Computed values

Task: estimate the r2SCAN+rVV10 result for an unsupported (100) nanosheet comprising 4 cationic layers of orthorhombic Pbcn-ZrO2 (5.0 x 5.6 x 5.2 Å reference cell for hkl, uncovered surfaces) (remark: not checked against measurements; the Pbcn crystal isn't quite a minimum; the film left that phase as it relaxed, and what it became depends on the search).
Answer: out-of-plane distance between metal-ion layers 1 and 2, numbered from each free surface and averaged over the two 2.196 Å and out-of-plane distance between metal-ion layers 2 and 3, numbered from each free surface and averaged over the two 2.769 Å

Q: What does RPBE on r2SCAN+rVV10 geometries give for Ti single atom on defective free-standing 1H-MoTe2 monolayer with one missing Mo atom (remark: not checked against measurements; the top is a crossing of two electronic states; leaving the opening costs more)?
A: The ΔE‡ for passage through the sheet from the most stable site is 5.32 eV.

Q: What does scalar-relativistic r2SCAN give for the isolated neutral Lu–Au diatomic system (lowest-energy electronic solution found)?
A: The E(next) − E(lowest) for the electron configurations found at R = 1.3 Å is 0.17 eV, the E(next) − E(lowest) for the electron configurations found at R = 1.4 Å is 0.17 eV, the E(next) − E(lowest) for the electron configurations found at R = 1.5 Å is 0.28 eV, the E(next) − E(lowest) for the electron configurations found at R = 1.6 Å is 0.02 eV, the E(next) − E(lowest) for the electron configurations found at R = 1.8 Å is 0.53 eV and the E(next) − E(lowest) for the electron configurations found at R = 2 Å is 0.91 eV.

Task: estimate the a mean-field microkinetic model on RPBE//rev-vdW-DF2 (worse than guessing on published processes) result for thermally driven ALD of TaSi2 on (10-12)-oriented, Si-terminated TaSi2 with the pulse sequence Ta((CH3)3CN)(N(CH3)2)3 → SiH3N(CH3)2 (doses: 10 Pa for 2 s then 100 Pa for 10 s, with 5 s purges) (remark: this model missed its lab check; growth from the precursor alone may be false; the model has no sink for the precursor's carbon, so any that stays limits growth; saturation is unsure, as dense layers rebuild the surface; no growth of TaSi2; that may be false, as this functional puts deposition too far uphill).
Answer: net areal density of Si atoms added per cycle at 400 °C 0.00 atoms/nm² and net areal density of Ta atoms added per cycle at 400 °C 0.00 atoms/nm²

Task: estimate the r2SCAN+rVV10 result for a free-standing (101) film of 16 cation layers cut from polar orthorhombic (Pca21) HfO2 (polar axis c, bare, faces named by its polarization as cut) (remark: not checked against measurements; the film left that phase as it relaxed, and what it became depends on the search; the phase may yet survive in DFT; a lower form may have been missed).
Answer: average bond length d_avg in cation layer 13 counted from the face on the positive side of the polarization 2.130 Å, average bond length d_avg in cation layer 14 counted from the face on the positive side of the polarization 2.125 Å, average bond length d_avg in cation layer 15 counted from the face on the positive side of the polarization 2.125 Å and average bond length d_avg in cation layer 16 counted from the face on the positive side of the polarization 2.060 Å

Task: estimate the r2SCAN-D4//PBE0-D3(BJ) result for the gas-phase reaction cyclo[C(CH2CH3)(SiCl3)CHCHCHCH] → cyclo[C(CHCH3)CHCHCHCH] + SiHCl3 (remark: the same calculation in ωB97M-V missed its lab check on main-group barriers).
Answer: single-step activation enthalpy at 298 K 285.1 kJ mol⁻¹

Task: estimate the r2SCAN+rVV10 result for a C atom (in C6H15O3Si; bonded to 3 H and C; one of 3 alike) of reacted Si(OEt)4 (split into C6H15O3Si (on Si) and C2H5O (on Si)) on p(2×2) asymmetric-dimer reconstruction of clean Si(100) (at a coverage of 0.85/nm²) (remark: other products may be lower).
Answer: d(C–H) 1.09 Å, C-C bond distance 1.50 Å and perpendicular height above the outermost heavy atom of the adsorbate-free substrate 2.0 Å

Task: estimate the transition-state theory on HSE06-D3(BJ)//r2SCAN+rVV10 result for the reaction HfCp(NMe2)3 → Hf(C5H5)(NMe2)2* + NMe2* (HfCp(NMe2)3 = (cyclopentadienyl)tris(dimethylamido)hafnium) on amorphous WO3 slab with a surface OH density of 4.1 per nm², modeling the native oxide on tungsten (A = 1.46 nm², P = 10 Pa) (remark: r2SCAN+rVV10 missed its lab check on sticking probabilities; one patch of a glass that a learned potential made; the product can fall back, so it assumes a further step that takes 1 s; with estimated vibrations).
Answer: log10(net TOF / s⁻¹) at 150 °C, without competing reactions 1.9, log10(net TOF / s⁻¹) at 250 °C, without competing reactions -1.8, log10(net TOF / s⁻¹) at 350 °C, without competing reactions -4.3 and log10(net TOF / s⁻¹) at 450 °C, without competing reactions -6.2